Simulation summary

Within PET-OMAD-S (machine-learned potential), NaSr<sub>2</sub>LaSe<sub>4</sub> (P2/m) is found to have a shear modulus (VRH average) of 20.80 GPa, a modulus of elasticity (Hill average) of 52.97 GPa, a Voigt-Reuss-Hill Poisson ratio ν<sub>VRH</sub> of 0.273, a polycrystalline longitudinal sound velocity of 3.765 km s⁻¹, a speed of sound (shear waves, polycrystal) of 2.103 km s⁻¹ and a Debye temperature Θ<sub>D</sub> from the average sound velocity of 227.4 K.
Within PET-OMat-S (machine-learned potential), CaAuPdGe<sub>2</sub> (I-4m2) is found to have a shear modulus (VRH average) of 22.36 GPa, a modulus of elasticity (Hill average) of 61.17 GPa, an elastic stiffness c11 of 122.1 GPa, an elastic stiffness c12 of 34.23 GPa, an elastic stiffness c13 of 65.82 GPa and an elastic stiffness c33 of 129.7 GPa.
Al<sub>3</sub>InPAsSb<sub>2</sub> (Amm2) was studied in PET-OMAD-S (machine-learned potential), where its shear modulus (VRH average) equals 28.95 GPa, its modulus of elasticity (Hill average) equals 74.41 GPa, its Voigt-Reuss-Hill Poisson ratio ν<sub>VRH</sub> equals 0.285, its hardness (Vickers, empirical estimate) equals 4.371 GPa, its polycrystalline longitudinal sound velocity equals 4.741 km s⁻¹ and its speed of sound (shear waves, polycrystal) equals 2.599 km s⁻¹.
Within DFT-PBEsol, BaSrInRh3O8 (R3m) is found to have a shear modulus (VRH average) of 29.52 GPa, a modulus of elasticity (Hill average) of 82.01 GPa, an elastic stiffness c11 of 215.7 GPa, an elastic stiffness c12 of 100.8 GPa, an elastic stiffness c13 of 76.03 GPa and an elastic stiffness c33 of 182.9 GPa.
Within PET-MAD-S 1.6 (machine-learned potential), Pb<sub>5</sub>SSe<sub>4</sub> (C2/m) is found to have a shear modulus (VRH average) of 22.96 GPa, a modulus of elasticity (Hill average) of 59.60 GPa, a Voigt-Reuss-Hill Poisson ratio ν<sub>VRH</sub> of 0.298, a polycrystalline longitudinal sound velocity of 3.171 km s⁻¹, a speed of sound (shear waves, polycrystal) of 1.702 km s⁻¹ and a Debye temperature Θ<sub>D</sub> from the average sound velocity of 184.2 K.
Within PET-OMat-S (machine-learned potential), TiWIr<sub>6</sub> (P4/mmm) is found to have a shear modulus (VRH average) of 209.0 GPa, a modulus of elasticity (Hill average) of 516.1 GPa, an elastic stiffness c11 of 631.9 GPa, an elastic stiffness c12 of 119.1 GPa, an elastic stiffness c13 of 220.3 GPa and an elastic stiffness c33 of 534.0 GPa.
Within PET-OMAD-S (machine-learned potential), TiCuAl (Immm) is found to have a shear modulus (VRH average) of 54.72 GPa, a modulus of elasticity (Hill average) of 142.2 GPa, a Voigt-Reuss-Hill Poisson ratio ν<sub>VRH</sub> of 0.300, a polycrystalline longitudinal sound velocity of 5.962 km s⁻¹, a speed of sound (shear waves, polycrystal) of 3.189 km s⁻¹ and a Debye temperature Θ<sub>D</sub> from the average sound velocity of 437.5 K.
Si<sub>3</sub>GeSn<sub>2</sub> (P3m1) was studied in MACE-MPA-0 (machine-learned potential), where its shear modulus (VRH average) equals 26.45 GPa, its modulus of elasticity (Hill average) equals 70.16 GPa, its elastic stiffness c11 equals 104.7 GPa, its elastic stiffness c12 equals 48.99 GPa, its elastic stiffness c13 equals 46.20 GPa and its elastic stiffness c33 equals 114.7 GPa.
MgV2S6 (C2/m) was studied in PET-OMAD-S (machine-learned potential), where its shear modulus (VRH average) equals 18.73 GPa, its modulus of elasticity (Hill average) equals 48.21 GPa, its ω<sub>max</sub>(Γ) of the simulation cell equals 538.5 cm⁻¹, its Voigt-Reuss-Hill Poisson ratio ν<sub>VRH</sub> equals 0.287, its polycrystalline longitudinal sound velocity equals 4.885 km s⁻¹ and its speed of sound (shear waves, polycrystal) equals 2.669 km s⁻¹.
Within PET-OMat-S (machine-learned potential), CaYCuAl (F-43m) is found to have a shear modulus (VRH average) of 25.88 GPa, a modulus of elasticity (Hill average) of 66.74 GPa, an elastic stiffness c11 of 70.82 GPa, an elastic stiffness c12 of 43.80 GPa, an elastic stiffness c44 of 39.92 GPa and a Voigt-Reuss-Hill Poisson ratio ν<sub>VRH</sub> of 0.289.
alpha-magnesium sulphate was studied in PET-OMAD-S (machine-learned potential), where its shear modulus (VRH average) equals 51.91 GPa, its modulus of elasticity (Hill average) equals 124.8 GPa, its ω<sub>max</sub>(Γ) of the simulation cell equals 1243 cm⁻¹, its Voigt-Reuss-Hill Poisson ratio ν<sub>VRH</sub> equals 0.202, its polycrystalline longitudinal sound velocity equals 6.814 km s⁻¹ and its speed of sound (shear waves, polycrystal) equals 4.163 km s⁻¹.
Within DFT-r2SCAN, Ru<sub>3</sub>Zr<sub>2</sub>Si (P-3m1) is found to have a shear modulus (VRH average) of 101.7 GPa, a modulus of elasticity (Hill average) of 264.1 GPa, an ω<sub>max</sub>(Γ) of the simulation cell of 250.2 cm⁻¹, an enthalpy of mixing ΔH<sub>mix</sub> from the Pm-3m end members RuSi and RuZr of -37.68 meV/atom, a Voigt-Reuss-Hill Poisson ratio ν<sub>VRH</sub> of 0.298 and a polycrystalline longitudinal sound velocity of 6.244 km s⁻¹.
HfIrRhNi (Pmmm) was studied in SevenNet-l3i5 (machine-learned potential), where its shear modulus (VRH average) equals 70.21 GPa, its modulus of elasticity (Hill average) equals 189.2 GPa, its Voigt-Reuss-Hill Poisson ratio ν<sub>VRH</sub> equals 0.348, its polycrystalline longitudinal sound velocity equals 4.509 km s⁻¹, its speed of sound (shear waves, polycrystal) equals 2.179 km s⁻¹ and its Debye temperature Θ<sub>D</sub> from the average sound velocity equals 296.0 K.
Within PET-OMat-S (machine-learned potential), Pt<sub>3</sub>Au<sub>6</sub>Zn<sub>2</sub>Hg (Cmm2) is found to have a shear modulus (VRH average) of 21.74 GPa, a modulus of elasticity (Hill average) of 61.89 GPa, an ω<sub>max</sub>(Γ) of the simulation cell of 167.7 cm⁻¹, an enthalpy of mixing ΔH<sub>mix</sub> from the P4mm end members PtAu<sub>2</sub>Zn and PtAu<sub>2</sub>Hg of 18.04 meV/atom, a Voigt-Reuss-Hill Poisson ratio ν<sub>VRH</sub> of 0.424 and a polycrystalline longitudinal sound velocity of 3.101 km s⁻¹.
LiNbSO<sub>6</sub> (R3) was studied in PET-OMat-S (machine-learned potential), where its shear modulus (VRH average) equals 124.3 GPa, its modulus of elasticity (Hill average) equals 291.6 GPa, its elastic stiffness c11 equals 308.8 GPa, its elastic stiffness c12 equals 25.47 GPa, its elastic stiffness c13 equals 91.67 GPa and its elastic stiffness c33 equals 308.6 GPa.
K<sub>2</sub>PF<sub>5</sub> (I4mm) was studied in SevenNet-l3i5 (machine-learned potential), where its shear modulus (VRH average) equals 9.36 GPa, its modulus of elasticity (Hill average) equals 24.30 GPa, its elastic stiffness c11 equals 35.89 GPa, its elastic stiffness c12 equals 8.95 GPa, its elastic stiffness c13 equals 13.63 GPa and its elastic stiffness c33 equals 36.39 GPa.
Within MACE-MPA-0 (machine-learned potential), Pd<sub>6</sub>Ag<sub>3</sub>AuSn<sub>2</sub> (Cm) is found to have a shear modulus (VRH average) of 36.25 GPa, a modulus of elasticity (Hill average) of 98.65 GPa, an ω<sub>max</sub>(Γ) of the simulation cell of 172.7 cm⁻¹, an enthalpy of mixing ΔH<sub>mix</sub> from the Cmmm end members Pd<sub>3</sub>Ag<sub>2</sub>Sn and Pd<sub>3</sub>Au<sub>2</sub>Sn of -4.125 meV/atom, a Voigt-Reuss-Hill Poisson ratio ν<sub>VRH</sub> of 0.361 and a polycrystalline longitudinal sound velocity of 3.829 km s⁻¹.
Cs<sub>3</sub>Rb<sub>3</sub>Cl<sub>2</sub>Br<sub>4</sub> (C2) was studied in DFT-PBEsol, where its shear modulus (VRH average) equals 6.55 GPa, its modulus of elasticity (Hill average) equals 16.94 GPa, its ω<sub>max</sub>(Γ) of the simulation cell equals 115.1 cm⁻¹, its enthalpy of mixing ΔH<sub>mix</sub> from the Immm end members Cs<sub>3</sub>ClBr<sub>2</sub> and Rb<sub>3</sub>ClBr<sub>2</sub> equals 3.735 meV/atom, its Voigt-Reuss-Hill Poisson ratio ν<sub>VRH</sub> equals 0.292 and its polycrystalline longitudinal sound velocity equals 2.529 km s⁻¹.
Zr4NiCu (Cmmm) was studied in MACE-MPA-0 (machine-learned potential), where its shear modulus (VRH average) equals 41.70 GPa, its modulus of elasticity (Hill average) equals 111.7 GPa, its Voigt-Reuss-Hill Poisson ratio ν<sub>VRH</sub> equals 0.339, its polycrystalline longitudinal sound velocity equals 4.932 km s⁻¹, its speed of sound (shear waves, polycrystal) equals 2.433 km s⁻¹ and its Debye temperature Θ<sub>D</sub> from the average sound velocity equals 304.0 K.
Within DFT-PBEsol, Rb<sub>4</sub>Pd<sub>2</sub>As<sub>3</sub>P (Pm) is found to have a shear modulus (VRH average) of 11.43 GPa, a modulus of elasticity (Hill average) of 29.12 GPa, an ω<sub>max</sub>(Γ) of the simulation cell of 386.6 cm⁻¹, an enthalpy of mixing ΔH<sub>mix</sub> from the Cmcm end members Rb<sub>2</sub>PdP<sub>2</sub> and Rb<sub>2</sub>PdAs<sub>2</sub> of 2.479 meV/atom, a Voigt-Reuss-Hill Poisson ratio ν<sub>VRH</sub> of 0.275 and a polycrystalline longitudinal sound velocity of 2.835 km s⁻¹.
Mg<sub>3</sub>Cd<sub>3</sub>Se<sub>5</sub>Te (P3m1) was studied in MACE-MPA-0 (machine-learned potential), where its shear modulus (VRH average) equals 14.94 GPa, its modulus of elasticity (Hill average) equals 39.93 GPa, its elastic stiffness c11 equals 61.48 GPa, its elastic stiffness c12 equals 33.38 GPa, its elastic stiffness c13 equals 27.28 GPa and its elastic stiffness c33 equals 67.86 GPa.
CdZnPbO4 (Imma) was studied in PET-OMat-S (machine-learned potential), where its shear modulus (VRH average) equals 44.97 GPa, its modulus of elasticity (Hill average) equals 119.2 GPa, its Voigt-Reuss-Hill Poisson ratio ν<sub>VRH</sub> equals 0.326, its polycrystalline longitudinal sound velocity equals 4.805 km s⁻¹, its speed of sound (shear waves, polycrystal) equals 2.443 km s⁻¹ and its Debye temperature Θ<sub>D</sub> from the average sound velocity equals 337.1 K.
Within DFT-PBEsol, Ca6Pb2NF (Fm-3m) is found to have a shear modulus (VRH average) of 38.92 GPa, a modulus of elasticity (Hill average) of 91.42 GPa, an elastic stiffness c11 of 91.78 GPa, an elastic stiffness c12 of 24.34 GPa, an elastic stiffness c44 of 42.82 GPa and a Voigt-Reuss-Hill Poisson ratio ν<sub>VRH</sub> of 0.175.
TiNb<sub>2</sub>Si<sub>2</sub>C<sub>5</sub> (R3m) was studied in PET-OMat-S (machine-learned potential), where its shear modulus (VRH average) equals 62.20 GPa, its modulus of elasticity (Hill average) equals 167.3 GPa, its elastic stiffness c11 equals 296.5 GPa, its elastic stiffness c12 equals 111.5 GPa, its elastic stiffness c13 equals 120.2 GPa and its elastic stiffness c33 equals 324.7 GPa.
KRhS<sub>2</sub> (P-3m1) was studied in PET-OMat-S (machine-learned potential), where its shear modulus (VRH average) equals 36.18 GPa, its modulus of elasticity (Hill average) equals 91.68 GPa, its elastic stiffness c11 equals 133.0 GPa, its elastic stiffness c12 equals 42.91 GPa, its elastic stiffness c13 equals 35.57 GPa and its elastic stiffness c33 equals 102.6 GPa.
ZnCdSi<sub>2</sub>P<sub>3</sub>As (P1) was studied in PET-OMAD-S (machine-learned potential), where its shear modulus (VRH average) equals 41.06 GPa, its modulus of elasticity (Hill average) equals 105.3 GPa, its ω<sub>max</sub>(Γ) of the simulation cell equals 475.3 cm⁻¹, its Voigt-Reuss-Hill Poisson ratio ν<sub>VRH</sub> equals 0.282, its polycrystalline longitudinal sound velocity equals 5.754 km s⁻¹ and its speed of sound (shear waves, polycrystal) equals 3.171 km s⁻¹.
Within MACE-MPA-0 (machine-learned potential), TaW<sub>2</sub>Mo<sub>2</sub>C<sub>5</sub> (P3m1) is found to have a shear modulus (VRH average) of 167.6 GPa, a modulus of elasticity (Hill average) of 441.8 GPa, an elastic stiffness c11 of 641.4 GPa, an elastic stiffness c12 of 263.0 GPa, an elastic stiffness c13 of 271.7 GPa and an elastic stiffness c33 of 765.6 GPa.
Within DFT-r2SCAN, strontia (P6<sub>3</sub>/mmc) (wurtzite input cell) is found to have a shear modulus (VRH average) of 25.85 GPa, a modulus of elasticity (Hill average) of 69.59 GPa, a relative energy (rocksalt phase = 0) of 86.77 meV/atom and a Voigt-Reuss-Hill Poisson ratio ν<sub>VRH</sub> of 0.346. In the lab, SrO (cubic, Fm-3m) shows a Young's modulus of 143 GPa (polycrystal, 293 K) and a Poisson's ratio of 0.21 (293 K, polycrystal average from single-crystal data). In the lab, SrO (rocksalt, Fm-3m) shows a shear modulus of 59 GPa.
Within SevenNet-0+D3(BJ) (machine-learned potential), ScInO3 (Pnma) is found to have a shear modulus (VRH average) of 60.38 GPa, a modulus of elasticity (Hill average) of 159.5 GPa, an ω<sub>max</sub>(Γ) of the simulation cell of 648.8 cm⁻¹, a Voigt-Reuss-Hill Poisson ratio ν<sub>VRH</sub> of 0.321, a polycrystalline longitudinal sound velocity of 6.340 km s⁻¹ and a speed of sound (shear waves, polycrystal) of 3.258 km s⁻¹.
Within DFT-PBEsol, LiSePS (Pm) is found to have a shear modulus (VRH average) of 24.88 GPa, a modulus of elasticity (Hill average) of 60.71 GPa, a Voigt-Reuss-Hill Poisson ratio ν<sub>VRH</sub> of 0.220, a polycrystalline longitudinal sound velocity of 4.540 km s⁻¹, a speed of sound (shear waves, polycrystal) of 2.720 km s⁻¹ and a Debye temperature Θ<sub>D</sub> from the average sound velocity of 339.5 K.
Within MACE-MPA-0 (machine-learned potential), MgAs<sub>2</sub>O<sub>4</sub> (C2/m) is found to have a shear modulus (VRH average) of 21.82 GPa, a modulus of elasticity (Hill average) of 52.69 GPa, an ω<sub>max</sub>(Γ) of the simulation cell of 698.6 cm⁻¹, a Voigt-Reuss-Hill Poisson ratio ν<sub>VRH</sub> of 0.207, a polycrystalline longitudinal sound velocity of 4.034 km s⁻¹ and a speed of sound (shear waves, polycrystal) of 2.452 km s⁻¹.
Ti<sub>4</sub>C<sub>2</sub>SbP (P-6m2) was studied in PET-OMAD-S (machine-learned potential), where its shear modulus (VRH average) equals 98.38 GPa, its modulus of elasticity (Hill average) equals 246.1 GPa, its elastic stiffness c11 equals 265.6 GPa, its elastic stiffness c12 equals 109.8 GPa, its elastic stiffness c13 equals 105.3 GPa and its elastic stiffness c33 equals 312.8 GPa.